Simulation summary

ZrCoCu₂ [Fmmm] by DFT-HSE06 -> calculated energy band gap 0.00 eV
CdHg₂Se₂Te [Cmc2₁] by DFT (LDA) -> calculated energy band gap 0.00 eV
PdAg₂(0 0 1) surface [Pnma], film 18.1 angstroms in thickness by DFT-HSE06 -> calculated energy band gap 0.00 eV
CrFeCo₂(1 0 0) surface [I-4m2], film 3.5 angstroms in thickness by HSEsol -> calculated energy band gap 0.00 eV
ScHfTe₄ [P2/m], sheet, 3L by r²SCAN+D3(BJ) -> calculated energy band gap 0.00 eV
CdHg₂S₃(1 0 0) surface [I-4m2], film 4.1 angstroms in thickness by DFT-HSE06 -> calculated energy band gap 2.28 eV
YbCu₂Si₂, (100) film, around 8 angstroms thick, outermost copper swapped out for platinum by DFT-PBEsol -> calculated energy band gap 0.00 eV
La₃RhNi₂Sn₃(10-10) surface [P-62m], film 12.8 angstroms in thickness by DFT-HSE06 -> calculated energy band gap 0.00 eV